Simulation summary

DD-RSH-CAM gives I on As's site in cubic BAs (F-43m) a nearest-neighbour I–B distance, charge state +1 of 2.28 Å and an off-centre displacement of the I atom at charge +1 of 0.06 Å.